DFT results

Formula, Symmetry, Method, m*_DOS (electrons) [m0], Conduction-band effective DOS at 300 K [cm^-3], E(next same-spin CB) − E(lowest CB) [eV], Energy separation to the opposite-spin conduction band minimum [eV], m_h* [m0], Hole DOS mass m_dh [m0]
Am1 O16 V4 Y3, C222, r²SCAN, 13, 1.2e+21, 0.50, 0.59, 47, 14